At the r2SCAN+rVV10 level, the removal of one surface atom as SiBr2(g) on initially unpassivated silicon (111), 2×2 adatom model with rest atoms, after adsorbing 5.2 bromine atoms per nm² (in-plane supercell area: 1.53 nm2) (remark: not checked against measurements; a rebuilt layer, which a real surface needn't reach; an upper bound) shows an energy cost of removal at the easiest site found, with any ligands abstracted from the surface of 3.24 eV.

According to rev-vdW-DF2//r2SCAN+rVV10, the removal of one surface atom as SiCl4(g) on reconstructed, initially clean β-Si3N4(0001) surface with 5.3 adsorbed Cl atoms per nm² (in-plane supercell area: 1.50 nm2) (remark: not checked against measurements; a rebuilt layer, which a real surface needn't reach; an upper bound) has an energy cost of removal at the easiest site found, with any ligands abstracted from the surface of 7.91 eV.

At the r2SCAN+rVV10 level, the removal of one surface atom as PO(g) on InP (110) surface, bare before adsorption, with 12.2 × 10¹⁴ O atoms/cm² adsorbed (in-plane supercell area: 1.47 nm2) (remark: not checked against measurements; a rebuilt layer, which a real surface needn't reach; an upper bound) shows an energy cost of removal at the easiest site found, with any ligands abstracted from the surface of 6.00 eV.

According to rev-vdW-DF2//r2SCAN+rVV10, the removal of one surface atom as TaO2(g) on clean Ta(110) surface after uptake of 13.0 O atoms/nm² (in-plane supercell area: 0.92 nm2) (remark: not checked against measurements; an upper bound) has an energy cost of removal at the easiest site found, with any ligands abstracted from the surface of 7.51 eV.

At the r2SCAN+rVV10 level, the removal of one surface atom as CO2(g) on diamond(100)-(2×1), with one H on each dimer atom, after adsorbing 7.9 O per nm² (in-plane supercell area: 1.01 nm2) (remark: not checked against measurements; an upper bound) shows an energy cost of removal at the easiest site found, with any ligands abstracted from the surface of 2.44 eV.

At the HSE06//r2SCAN+rVV10 level, the removal of one surface atom as H2O(g) on (1-102)-oriented α-Al2O3 with 6.6 HBr/nm² adsorbed on a previously adsorbate-free surface (in-plane supercell area: 1.22 nm2) (remark: not checked against measurements; a rebuilt layer, which a real surface needn't reach; an upper bound) shows an energy cost of removal at the easiest site found, with any ligands abstracted from the surface of 2.27 eV.

At the r2SCAN+rVV10 level, the removal of one surface atom as TiF4(g) on initially bare anatase TiO2(001), after replacing 3.1 O per nm² by 2 F each (1.28 nm² cell) (remark: not checked against measurements; an upper bound; the starting surface has a lower form) shows an energy cost of removal at the easiest site found, with any ligands abstracted from the surface of 5.20 eV.

At the HSE06//r2SCAN+rVV10 level, the removal of one surface atom as NH3(g) on GaN(10-10) whose top Ga and N atoms carry one OH and one H respectively, after adsorbing 1.0 HF per nm² (in-plane supercell area: 0.99 nm2) (remark: not checked against measurements; a rebuilt layer, which a real surface needn't reach; an upper bound) shows an energy cost of removal at the easiest site found, with any ligands abstracted from the surface of 0.33 eV.

According to rev-vdW-DF2//r2SCAN+rVV10, the removal of one surface atom as WO2Br2(g) on initially clean monoclinic WO3(001) with 0.9 × 10¹⁴ O atoms per cm² replaced, each by 2 Br atoms (in-plane supercell area: 1.08 nm2) (remark: not checked against measurements; an upper bound) has an energy cost of removal at the easiest site found, with any ligands abstracted from the surface of 3.52 eV.

According to RPBE//r2SCAN+rVV10, the removal of one surface atom as H2O(g) on F-containing a-HfO2 with 5.0 HF/nm² adsorbed (rearranged structure) (in-plane supercell area: 1.20 nm2) (remark: not checked against measurements; a rebuilt layer, which a real surface needn't reach; an upper bound; one patch of a glass that a learned potential made) has an energy cost of removal at the easiest site found, with any ligands abstracted from the surface of 0.78 eV.

According to r2SCAN+rVV10, the removal of one surface atom as RhF(g) on initially bare Rh(111), after adsorbing 24.1 F per nm² (0.75 nm² cell) (remark: not checked against measurements; a rebuilt layer, which a real surface needn't reach; an upper bound; r2SCAN+rVV10's magnetism here may be an artefact) has an energy cost of removal at the easiest site found, with any ligands abstracted from the surface of 6.02 eV.

According to HSE06//r2SCAN+rVV10, the removal of one surface atom as InCl(g) on initially bare In0.5Ga0.5As(110), after adsorbing 8.2 Cl per nm² (1.46 nm² cell) (remark: not checked against measurements; a rebuilt layer, which a real surface needn't reach; an upper bound; the alloy is an ordered stand-in) has an energy cost of removal at the easiest site found, with any ligands abstracted from the surface of 1.00 eV.